Calculated properties

When Si$_\text{Hf}$-Ti$_\text{Hf}$ in HfO$_2$ [Pca2$_1$] (charge +1, spin 1/2, about C1 symmetry, nucleus: O with 3 Hf at 2.00 to 2.23 Å, 2.79 Å from the atom with the most spin) is calculated with r2SCAN on HSE06 geometries (remark: a lower, rearranged state exists; the electron may be partly the host's own; in a test radical the isotropic part was over 25% off the all-electron value), the isotropic hyperfine interaction with the oxygen-17 nucleus is -9.04 MHz and the anisotropic part b of the ¹⁷O hyperfine interaction (A∥ = a$_{iso}$ + 2b) is -7.58 MHz. We ran rev-vdW-DF2 on OH adsorbed on Ir(211) precovered with 9.1 CO per nm² (1.09 nm² cell) and found that its minimum bond length from adsorbed-species oxygen to surface iridium is 1.93 angstrom and its intra-adsorbate O–H bond length is 0.98 angstrom. When HF attack on cluster-modeled low-k organosilicate (Si(OH)$_3$-CH$_3$) in water with Si-C bond rupture (no added explicit waters, c(etchant) = 1 mol dm⁻³, via an associative pathway) is calculated with DLPNO-CCSD(T)/CBS//B3LYP-D4 plus ωB97M-V/SMD solvation (remark: this method missed its lab check), the Gibbs free energy of activation ΔG‡ at 25 °C for the greatest climb from the reactants or any previously reached minimum is 167.0 kJ/mol and the log10(k$_{Eyring}$/s⁻¹) per bond at 25 °C with 1 mol/L etchant is -16.5. We ran transition-state theory on r2SCAN+rVV10 on one He atom in non-crystalline La$_2$Si$_2$O$_7$ (at one cell's bottleneck, in a ring of 3 La, 1 Si and 4 O atoms, centred 1.54 Å from the nearest atom of the undisturbed glass, closest contact He to O 2.30 Å) (remark: not checked against measurements; a learned potential made the glass; bonds of the glass change; uncertain by an order of magnitude or more; a real film may be far more permeable) and found that its decadic logarithm of the gas permeability coefficient in mol·m⁻¹·s⁻¹·Pa⁻¹ for that cell at infinite dilution and 25 °C is -29.0, its decadic logarithm of the gas permeability coefficient in mol·m⁻¹·s⁻¹·Pa⁻¹ for that cell at infinite dilution and 200 °C is -23.2, its decadic logarithm of the gas permeability coefficient in mol·m⁻¹·s⁻¹·Pa⁻¹ for that cell at infinite dilution and 400 °C is -20.3 and its decadic logarithm of the gas permeability coefficient in mol·m⁻¹·s⁻¹·Pa⁻¹ for that cell at infinite dilution and 900 °C is -17.3. When a Ga atom (bonded to 5 O; 3.53 Å from the defect) at an O vacancy with one H 4.1 Å away (charge -1; as H on metal; the missing O was bonded to 2 Ga and 1 Zn; the metals nearest to the vacant site are In at 2.0 Å, In at 2.1 Å, In at 2.4 Å, Ga at 2.8 Å and Ga at 3.5 Å) in amorphous InGaZnO$_4$ (a-InGaZnO$_4$) is calculated with LAK on r2SCAN geometries (remark: such values missed their lab check; a learned potential made the glass; it may ionize in a larger cell; metals trap two of the electrons, and in HSE06 such forms are almost never as stable as charge +1), the C_Q (e²qQ/h) of ⁷¹Ga is 30.1 MHz. We ran r2SCAN on an O atom (bonded to 1 In, 1 Ga and 2 Zn; 3.57 Å from the defect) at an O vacancy (charge 0; the missing O was bonded to 4 Zn; nearest metals Zn at 1.6 Å, Zn at 1.8 Å, Zn at 1.9 Å, Zn at 2.6 Å and Ga at 3.5 Å) in non-crystalline In–Ga–Zn oxide with [In]:[Ga]:[Zn] = 1:3:6 (remark: not checked against measurements; a learned potential made the glass; with the core hole its sign may differ) and found that its initial-state O 1s core-level binding energy shift relative to the O average in the defect-free film is 0.13 eV and its initial-state contribution to the O 1s binding energy shift, referenced to the same atom with no defect present is -0.17 eV. We ran r2SCAN on PBEsol geometries on N atoms randomly occupying interstitial sites in ZrSi$_2$ [Cmcm] (5.9 defects per 100 lattice sites) (remark: the interstitials may not be on their most stable site) and found that its approx. Zr share of PDOS(E$_F$) is 62 %, its approx. Si share of PDOS(E$_F$) is 34 % and its approx. N share of PDOS(E$_F$) is 4 %. When the reaction Ru(chd)(CO)3(g) + AlH(CH3)2(g) → RuAl(s) + 1/2 chd(g) + 1/2 C6H6(g) + 3 CO(g) + 2 CH4(g) (chd: 1,3-cyclohexadiene) is calculated with optB88-vdW//rev-vdW-DF2 (remark: this method missed its lab check, putting depositions too far uphill), the ΔE$_{rxn}$ (electronic) is -0.32 eV, the thermodynamic driving force as ΔG of reaction at 200 °C, each gas at 1 bar is -2.78 eV, the thermodynamic driving force as ΔG of reaction at 300 °C, each gas at 1 bar is -3.27 eV and the thermodynamic driving force as ΔG of reaction at 400 °C, each gas at 1 bar is -3.75 eV.